DFT results

Within PBEsol (partly with r2SCAN force constants), GaAs is found to have an upper frequency limit of the phonon spectrum of 8.51 THz, an orientation-averaged slow shear wave velocity of 2.64 km/s, a directionally averaged fast transverse sound velocity of 3.01 km/s and an orientation-averaged P-wave velocity V$_{P}$ of 4.92 km/s.